Formula; Space group; System; Method; Remark; Highest-frequency Γ mode without LO–TO splitting [cm⁻¹]
Ga2AlAsSb2; Imm2; -; HSE06 hybrid DFT; without LO-TO splitting; 333
In5N2PAs2; R3m, no. 160; +1.6% biaxial strain in the (0001) plane; PET-OMAD-S (machine-learned potential); without LO-TO splitting; 513
Fe-Pd-Al compound Fe2Pd2Al; R-3m, no. 166; -; r2SCAN meta-GGA; without LO-TO splitting; 305
MoSi2-type Au2Al; -; +1% biaxial strain in the (001) plane; r2SCAN meta-GGA; without LO-TO splitting; 184